Calculated properties

Task: estimate the r2SCAN with independent particles and HSE06's gap, at 633 nm result for Al₂ZnMgSb₂Te₂ (space group #4) (gap: HSE06, wavelength: 633, thickness: 500).
Answer: refractive index at 633 nm, if that lies below the direct gap 3.14 and birefringence at 633 nm, if that lies below the direct gap 0.029

Q: What does r2SCAN+U with independent particles and HSE06's gap, at 633 nm give for MoYO₃ (space group #62) (gap: HSE06, wavelength: 633, thickness: 200)?
A: The refractive index at 633 nm, if that lies below the direct gap is 2.34 and the birefringence at 633 nm, if that lies below the direct gap is 0.101.